Compound; System; Functional; Remark; Result
aluminum nitride (AlN); substitutional O impurity at the N site paired with a substitutional Ga impurity at the Al site, q = +1; DFT (r2SCAN); such values missed their lab check, which had only other elements; "initial-state Al 2p binding-energy shift from the perfect crystal (mean over 3 atoms 2.5 Å from the defect's centre) 1.03 eV; initial-state Al 2p binding-energy shift from the perfect crystal (mean over 2 atoms 3.7 Å from the defect's centre) 0.41 eV; initial-state Al 2p binding-energy shift from the perfect crystal (mean over 2 atoms 3.9 Å from the defect's centre) 0.41 eV"
corundum (aluminum oxide); oxygen divacancy, q = -2; DFT (r2SCAN); such values missed their lab check, which had only other elements; "initial-state Al 2p binding-energy shift from the perfect crystal (mean over 2 atoms 1.2 Å from the defect's centre) -2.40 eV; initial-state Al 2p binding-energy shift from the perfect crystal (mean over 2 atoms 2.7 Å from the defect's centre) -0.92 eV; initial-state Al 2p binding-energy shift from the perfect crystal (mean over 2 atoms 3.1 Å from the defect's centre) -1.54 eV"